## cubic RuAl (ruthenium aluminide) [Pm-3m], yttrium diffusion by exchange with a vacancy, Ru-site species + V_Ru pair, chemical-potential range cut off by elemental precipitation or spontaneous vacancies, stability against other compounds not imposed
RPBE on r2SCAN geometries results
remark: the same calculation in r2SCAN missed its lab check; an upper bound; diffusion in real samples may be far faster
activation energy of diffusion with equilibrium vacancies, Ru-rich: 3.42 eV
activation energy of diffusion with equilibrium vacancies, Al-rich: 2.16 eV

## amorphous In-Ga-Zn oxide (In:Ga:Zn = 1:2:1), In atom (bonded to 6 O at 2.07 to 2.38 Å), defect-free, quenched sample 5
LAK on r2SCAN geometries results
remark: such values missed their lab check, which had only other elements; a learned potential made the glass
¹¹⁵In quadrupolar coupling constant C_Q: 254 MHz

## tetragonal (P42/nmc) HfO2 with Y on 12.5% of the cation sites, Ti on 6.25% of the cation sites and compensating vacancies on 3.12% of the O sites, stress-free, one quasi-random Hf26Y4Ti2O62 cell
HSE06 on r2SCAN+rVV10 geometries results
remark: not checked against measurements; the polar phase is strongly distorted; the tetragonal cell is distorted, and is tetragonal only on average
highest occupied level relative to that of the polar Pca2_1 phase, aligned at the anions: -0.10 eV
CBM position referenced to the CBM of the polar Pca21 phase, using anion alignment: 0.25 eV

## O diffusion along the coincidence interface of Cu(111) with C-terminated 3C-SiC(-1-1-1), 13:9 lattice match, 13.9° rotation, strains of -1.4% and -1.4% in SiC
PBEsol results
remark: the same calculation in r2SCAN missed its lab check; an idealized interface
substitutional oxygen energy relative to the most stable oxygen state there: 0.00 eV
interstitial oxygen energy relative to the most stable oxygen state there: 0.32 eV

## (Na, Nb) co-substituted perovskite CaTiO₃ (1 Na on Ca sites and 1 Nb on Ti sites per 8 formula units), single stress-free SQS cell, P1, axes a_pc ≤ b_pc ≤ c_pc
r2SCAN+rVV10 results
remark: not checked against measurements; the perovskite cell's tilts and polarity may come from its cation order; the cell is polar, so this may be a frozen ferroelectric's response; includes local shifts around the defects
point-charge polarization with formal ionic charges: 12.0 μC cm⁻²

## HfZrO4 [Pc], Ta on Hf's site, polar orthorhombic phase, Hf and Zr in alternate (001) planes, charge 0, spin 1/2, about C1 symmetry, nucleus: O with 1 Ta at 2.04 Å, 1 Zr at 2.14 Å and 1 Hf at 2.15 Å, 2.04 Å from the atom with the most spin
HSE06 results
¹⁷O A-tensor eigenvalue of smallest magnitude: -3.56 MHz
¹⁷O principal hyperfine coupling constant (middle by magnitude): 7.14 MHz
largest-magnitude principal value of the ¹⁷O hyperfine tensor: 8.50 MHz
core spin-polarisation contribution to A_iso(¹⁷O): 1.00 MHz

## heavily doped β-Ga₂O₃ (C2/m) in which S occupies 1.11% of the O positions (N_S = 6.3×10²⁰ cm⁻³), periodic charge-neutral dopants, site bordering 3 Ga (1 fourfold-coordinated), lattice of the undoped crystal from r2SCAN, no spin-orbit coupling
r²SCAN results
remark: not checked against measurements
v_doped/v_undoped (conduction band velocity, supercell folding corrected, at the filling level for one electron per dopant): 1
Bloch character of the unfolded conduction band at the filling level for one electron per dopant atom: 98 %
S character of the conduction band at the Fermi level corresponding to one electron per dopant: 0.8 %
contribution of the replaced host atom to the conduction band before doping, at the Fermi level for one electron per dopant: 0.6 %

## gas-phase abstraction pathway from Ga(C₂H₅)₃ + NH₂ to Ga(CH₃CH)(C₂H₅)₂ + NH₃
ωB97X-D3(BJ) results
first reactant's reacting C–H bond length: 1.11 angstrom
C-H Mayer BO (reacting bond, reactant 1): 0.92
Ga partial charge in the first reactant (Hirshfeld scheme): 0.50 e
partial charge on the reacting carbon atom of the first reactant (Hirshfeld): -0.23 e

## θ-TaN(0001) capped by a complete NH layer in place of the next N plane, reaction N-Ta(NtBu)(NEt2)2* + H → N-Ta(NtBu)(NEt2)* + HNEt2 (ligand's removal by a hydrogen atom; following N-H* + Ta(NtBu)(NEt2)3 → N-Ta(NtBu)(NEt2)2* + HNEt2; the grafted Ta is bonded to one N of the surface), surface cell area 0.89 nm²
transition-state theory on r2SCAN+rVV10 results
remark: not checked against measurements; its electronic state is in doubt
log10(rate/s⁻¹) per free site from the gas at 1 Torr, 400 °C: 5.1

## amorphous indium gallium oxide with an atomic In:Ga ratio of 2:1, In atom (with a share of the trapped electrons; neighbours O at 2.17, 2.23, 2.23 and 2.28 Å; nearest metal In at 3.07 Å; 5.59 Å from the defect) at interstitial H (charge -1; as a hydroxyl; nearest metals In at 2.6 Å, In at 2.6 Å, Ga at 2.8 Å, Ga at 2.9 Å and In at 2.9 Å)
HSE06 on r2SCAN geometries results
remark: such values missed their lab check, which had only other elements; a learned potential made the glass; it may ionize in a larger cell; metals trap two of the electrons, and in HSE06 such forms are almost never as stable as charge +1; includes a lasting rearrangement of the glass
¹¹⁵In quadrupolar coupling constant C_Q: 65 MHz
EFG asymmetry parameter η: 0.28

## nickel substituted on the Cu sublattice at the symmetric (112)[1-10] tilt grain boundary in θ-CuAl₂, 1.21 solutes per nm² of boundary
RPBE results
remark: not checked against measurements; may include another fault beside the boundary; a lower structure may exist
E_seg at the most stable site vs. the same site type in bulk CuAl₂ (negative if bound): -0.27 eV

## gas-phase abstraction pathway from Ta(CH₃)₃Cl₂ + NH₂ to Ta(CH₂)(CH₃)₂Cl₂ + NH₃
CCSD(T)//ωB97X-D3(BJ) results
remark: the same calculation in ωB97M-V missed its lab check on transition metals' reaction enthalpies
enthalpy change from reactants to products at 298 K: -39.0 kJ/mol

## gaseous CrCl, name: chromium monochloride
G0W0@ωB97X-D3(BJ)//ωB97X-D3(BJ) results
remark: not checked against measurements
binding energy of occupied level 1, counted from the highest, with levels of like energy grouped: 8.1 eV
binding energy of occupied level 2, counted from the highest, with levels of like energy grouped: 8.7 eV
binding energy of occupied level 3, counted from the highest, with levels of like energy grouped: 9.2 eV
binding energy of occupied level 4, counted from the highest, with levels of like energy grouped: 10.4 eV
binding energy of occupied level 5, counted from the highest, with levels of like energy grouped: 10.9 eV
binding energy of occupied level 6, counted from the highest, with levels of like energy grouped: 11.3 eV

## amorphous indium gallium oxide with an atomic In:Ga ratio of 3:1, In atom (bonded to 6 O at 2.11 to 2.25 Å), defect-free, melt-quenched sample 6
LAK on r2SCAN geometries results
remark: such values missed their lab check, which had only other elements; a learned potential made the glass
¹¹⁵In quadrupolar coupling constant C_Q: 146 MHz

## cubic Mo₃Al [Pm-3n], tantalum substitutional on molybdenum (TaMo), rich limits from the elemental reference phases or the onset of spontaneous vacancy formation, neglecting secondary compound phases
RPBE on r2SCAN geometries results
remark: not checked against measurements
defect formation energy of dissolved Ta, Mo-rich chemical potentials, bulk Ta reference: -0.10 eV
defect formation energy of dissolved Ta, Al-rich chemical potentials, bulk Ta reference: -0.41 eV

## Ia-3 phase of In₂O₃ with selenium incorporated at 3.12% of its indium sites (9.5×10²⁰ dopants per cm³), periodically repeated neutral dopants, site with 6 O neighbors and point symmetry 1, r2SCAN lattice constants of the pristine host, no SOC
r²SCAN results
remark: the same calculation in HSE06 missed its lab check; another form is close in energy, and other methods may prefer it
Fermi level with the valence band maximum set to zero: 2.880 eV
optical band gap widening: 1.246 eV
electron effective mass from the plasma frequency: 0.413 mₑ
intraband plasma frequency: 1.79 eV

## amorphous InGaZnO_x (In/Ga/Zn molar ratio 3/2/1), In atom (bonded to 5 O; to 6 O without the defect; 2.28 Å from the defect) at an O vacancy (charge +2; the missing O was bonded to 3 In; nearest metals In at 2.0 Å, In at 2.3 Å, In at 2.4 Å, Ga at 3.1 Å and Ga at 3.4 Å)
r²SCAN results
remark: not checked against measurements; a learned potential made the glass; without the cell's charged background, about 0.2 eV higher per unit of positive charge; with the core hole its sign may differ
ΔE_B(In 1s, initial state) with respect to the pristine-film In average: 0.41 eV
initial-state In 1s core-level binding energy shift relative to the same atom in the defect-free structure: 0.41 eV

## a-Ta₄₈N₁₂O₄₀, quenched from the melt
PBEsol results
remark: not fully relaxed; a learned potential made the glass
electronic DOS N(ε_F) per atom: 0.30 states/(eV atom)

## Zr–O bond cleavage in Zr(OH)₂F-OZr(OH)₃ (a cluster model of ZrO₂) by F⁻ in aqueous solution, 3 additional explicit water molecules, 1 M etchant, pathway in which the metal first binds the incoming group
ωB97M-V/SMD//B3LYP-D4 results
remark: this method missed its lab check; includes the metal's uptake of water; the metal may hold too few waters; forms with a further bridge, which can be much lower, were left out
E_el(reactant complex) − E_el(separated reactants): -150.6 kJ/mol
electronic energy of the Zr–F bond-forming first transition state with respect to the separated reactants: -115.6 kJ/mol

## gaseous CoCp(CO)(NMe3), name: carbonyl(cyclopentadienyl)(trimethylamine)cobalt
PBE0-D3(BJ)//ωB97X-D3(BJ) results
remark: a ground state's spin is unsure
singlet–triplet splitting ΔE_ST (singlet minus triplet, no ZPE): 0.20 eV

## F at the coincidence boundary between Cu (001) and TiN (001), areal solute density 1/0.83 nm⁻², commensurate 13:9 surface cells, θ = 33.7°, ε(TiN) = 1.5%, 1.5%
r²SCAN results
remark: this method missed its lab check; an idealized interface, with no sites tried inside the TiN
Rice-Wang ΔW_sep per solute, solute retained on the cleaved TiN surface (< 0 embrittling): -1.69 eV
change in work of separation per unit area, solute on the TiN fracture surface: -0.33 J/m²

## amorphous In-Ga-Zn oxide (In:Ga:Zn = 5:1:3), O atom (bonded to 4 In; 2.97 Å from the defect) at interstitial H (charge +1; as a hydroxyl; nearest metals Zn at 2.6 Å, In at 2.6 Å, In at 2.7 Å, In at 2.7 Å and In at 2.8 Å)
r²SCAN results
remark: not checked against measurements; a learned potential made the glass; without the cell's charged background, about 0.2 eV higher per unit of positive charge; with the core hole its sign may differ
ΔE_B(O 1s, initial state) with respect to the pristine-film O average: 0.47 eV
initial-state O 1s core-level binding energy shift relative to the same atom in the defect-free structure: 0.08 eV

## third intermediate in the aqueous cleavage of the Si-O bond of Si(OSiH3)3-OSiH3 (a cluster model of SiO2) by two HF, 3 further explicit waters, etchant at 1 mol/L, its parts already together, associative path; at this point: adduct
B3LYP-D4/C-PCM results
Si–O distance to the leaving group: 2.015 angstrom
silicon–fluorine distance in the new bond: 1.691 angstrom
bond angle between the newly attached and departing groups: 178 degrees

## α-cristobalite SiO2(101) with 4.9 single silanols per nm², band of the symmetric C-H stretch of CH3 bonded to O (3 modes per cell) at the reacting site before the step O-Hf(OMe)3* → O-HfH(OMe)2* + H2C=O (earlier: Hf(OMe)4 monomer binds at O-H and loses OMe as MeOH), 1.6 nm² cell
PBEsol results
remark: not checked against measurements; rough, from few k-points
integrated IR absorption intensity per cell, summed over both in-plane polarisations: 130 km/mol